Simulation summary

1. Sc₂RhPd (P4/mmm): r²SCAN volume 17 Å³ per atom
2. Ba₃Ag₄In₄ (Immm): r²SCAN volume 30 Å³ per atom
3. Ca₃Mg₂Ga (Cmmm): r²SCAN volume 28 Å³ per atom
4. PbGe₄Se₅ (C2/m): r²SCAN volume 24 Å³ per atom
5. christelite (Cu₂Zn₃(SO₄)₂(OH)₆·4H₂O): r2SCAN+U volume 9 Å³ per atom
6. C₁₃H₁₈N₈ (P1̄): r2SCAN+rVV10 volume 8 Å³ per atom
7. Zr₂FeGa₃ (Cm): r²SCAN volume 17 Å³ per atom
8. K₃Cm(AsO₄)₂ (P2₁/m): r²SCAN volume 16 Å³ per atom